Formula & Symmetry & System & Method & Remark & Surface energy [J/m2] & experiment \\
\hline
cubic CsBH4(001) slab & F-43m & 7.2 Å film & PET-OMAD-S (machine-learned potential) & - & 0.1 & - \\
tetragonal MoPtPdNi(110) slab & P4mm & 5.7 Å film & hybrid DFT (HSE06) & doubtful: it includes the strain energy of another functional's geometry & 2.3 & - \\
Au2Cu13 & P-1 & (001) surface, 11.0 Å film & DFT (PBEsol) & - & 1.7 & - \\
double perovskite Ca2ScOsO6(010) slab & - & 11.2 Å film & MACE-MPA-0+D3(BJ) (machine-learned potential) & not the ground state & 1.7 & - \\
orthorhombic IrCuAl2(110) slab & Cmme & 6.4 Å film & DFT (PBEsol) & - & 1.8 & - \\
Ba2GeO4 & I4/mmm & (001) surface, 6.5 Å film & HSEsol & doubtful: it includes the strain energy of another functional's geometry & 0.4 & - \\
Rb2ZrCl4Br2 & I4/m & (101) surface, 17.9 Å film & r2SCAN+rVV10 & doubtful: it includes the strain energy of another functional's geometry & 0.1 & - \\
ZrAu2 & I4/mmm & (100) surface, 3.5 Å film & DFT (r2SCAN) & - & 1.7 & - \\
monoclinic RuNiGeSi(001) slab & P21 & 13.9 Å film & SevenNet-0 (machine-learned potential) & - & 1.0 & - \\
monoclinic PtPdTe2Se2(010) slab & P21/c & 16.3 Å film & DFT (PBEsol) & - & 0.4 & - \\
rhombohedral FrCrSe2(11-20) slab & R-3m & 5.8 Å film & DFT (PBEsol) & - & 0.4 & - \\
hcp Ti(10-11) slab & - & 11.0 Å film & hybrid DFT (HSE06) & doubtful: it includes the strain energy of another functional's geometry & 2.2 & Ti (P63/mmc): mean surface energy = 1.7 J/m² \\
tetragonal ScRh2Si(100) slab & I4/mmm & 8.2 Å film & hybrid DFT (HSE06) & doubtful: it includes the strain energy of another functional's geometry & 1.7 & - \\
rhombohedral SrNi2Ge(10-10) slab & R-3m & 9.4 Å film & DFT (PBEsol) & - & 1.5 & - \\
monoclinic MoGe2O6(001) slab & C2/c & 7.9 Å film & DFT (r2SCAN) & - & 0.8 & - \\
tetragonal LaY5Al4(110) slab & P4/mmm & 10.0 Å film & DFT (PBEsol) & - & 1.1 & - \\
Y2ScN3 & P-3m1 & (11-20) surface, 6.7 Å film & r2SCAN+SOC & doubtful: it includes the strain energy of another functional's geometry & 2.2 & - \\
orthorhombic GaAl2PSb2(100) slab & Imm2 & 4.2 Å film & DFT (r2SCAN) & - & 0.5 & - \\
monoclinic Sr5AgO6(010) slab & C2/m & 10.5 Å film & DFT (PBEsol) & - & 1.1 & - \\
tetragonal BaRhPdSb2(100) slab & P4/nmm & 9.4 Å film & hybrid DFT (HSE06) & doubtful: it includes the strain energy of another functional's geometry & 0.8 & - \\
rhombohedral Mg2Cd3S4Se(11-20) slab & R3m & 8.2 Å film & rev-vdW-DF2 & doubtful: it includes the strain energy of another functional's geometry & 0.5 & - \\
TiV2Mn & Immm & (100) surface, 5.8 Å film & DFT (PBEsol) & - & 3.0 & - \\
orthorhombic SrCaZnAs2(100) slab & Cmc21 & 8.5 Å film & DFT (r2SCAN) & - & 1.0 & - \\
ZrTi6Sb6 & P6/mmm & (10-11) surface, 12.9 Å film & optB88-vdW & doubtful: it includes the strain energy of another functional's geometry & 1.2 & - \\
tetragonal NaAlI4(100) slab & I-4 & 10.7 Å film & r2SCAN+rVV10 & doubtful: it includes the strain energy of another functional's geometry & 0.1 & - \\
rhombohedral CsLuTe2(11-20) slab & R-3m & 6.6 Å film & hybrid DFT (HSE06) & - & 0.4 & - \\
monoclinic Tl2Pb2Se3(110) slab & C2/m & 8.2 Å film & GAM & doubtful: it includes the strain energy of another functional's geometry & 0.2 & - \\
full-Heusler MnPd2Sn(110) slab & - & 6.7 Å film & r2SCAN+rVV10 & - & 1.4 & - \\
NiAg2Al4 & I4mm & (100) surface, 4.3 Å film & DFT (PBEsol) & - & 1.4 & - \\
CaMnOS & Cmc21 & (100) surface, 7.5 Å film & r2SCAN+rVV10 & not the ground state; doubtful: it includes the strain energy of another functional's geometry & 0.9 & - \\
orthorhombic PbO(010) slab & P212121 & 8.2 Å film & HISS & doubtful: it includes the strain energy of another functional's geometry & 0.2 & - \\
Hf4AlC2Te & P-6m2 & (11-20) surface, 8.4 Å film & hybrid DFT (HSE06) & doubtful: it includes the strain energy of another functional's geometry & 2.0 & - \\